First-principles data

HSEsol gives Cd4Co (I4/m) a volume of 18 Å³/atom.
r2SCAN predicts that Al2ZnAu3 (#123) has a density of states within about 0.2 eV of the Fermi level of 0.252 states/eV per atom, a Drude plasma energy (mean over directions) of 7.595 eV, a Drude plasma energy (in the basal plane) of 8.223 eV, a Drude plasma energy (along c) of 6.149 eV, a resistivity times mean free path, ρλ (mean over directions) of 11.38 10⁻¹⁶ Ω m² and a resistivity times mean free path, ρλ (in the basal plane) of 9.921 10⁻¹⁶ Ω m².
PBEsol gives Zn2MgSeTe2 (#156) an energy of formation of -0.6 eV/atom.
r2SCAN predicts that CsCl-type RuSi (Pm-3m) has a density of states within about 0.4 eV of the Fermi level of 0.136 states/eV per atom, a shear modulus (Hill average) of 116.4 GPa, a Young's modulus (Hill average) of 306.6 GPa, an elastic constant C11 of 542.4 GPa, an elastic constant C12 of 147.4 GPa and an elastic constant C44 of 80.51 GPa.